We ran r²SCAN+rVV10 on a neutral As atom on Si's site in Cl-covered Si(110) (1.25 nm² cell) (remark: includes the strain of a crowded layer) and found that its bond-averaged d(As–host) for As in the surface atomic layer is 2.42 Å, its d<sub>mean</sub> of the As–host bonds, As in the 2nd atomic layer is 2.40 Å, its ⟨d(As–host)⟩ for As in atomic layer 3 is 2.43 Å, its mean length of the As atom's bonds to the host (in the fourth atomic layer) is 2.43 Å, its mean As-host bond distance (As in the 6th atomic layer) is 2.43 Å and its mean length of the As atom's bonds to the host (in the top atomic layer, without that site's Cl) is 2.37 Å.
We ran r²SCAN+rVV10 on the reaction As (adatom) + P (top layer) → As (top layer) + P (adatom) (incorporation of an adatom) on pristine InP(110) (1.47 nm² supercell) and found that its mean length of the As atom's bonds to the host (as an adatom) is 2.79 Å and its mean length of the As atom's bonds to the host (in the top layer) is 2.62 Å.
When a neutral As atom on Ge's site in clean (001) surface of germanium with 2×1 periodicity (1.28 nm² surface cell) is calculated with r²SCAN+rVV10, the mean As-host bond distance (As in the 6th atomic layer) is 2.50 Å and the mean length of the As atom's bonds to the host (in the ninth atomic layer) is 2.50 Å.
We ran r²SCAN+rVV10 on a neutral As atom on Si's site in H-covered 4H-SiC(0001) (0.98 nm² cell) and found that its mean length of the As atom's bonds to the host (in the top atomic layer, without that site's H) is 2.01 Å.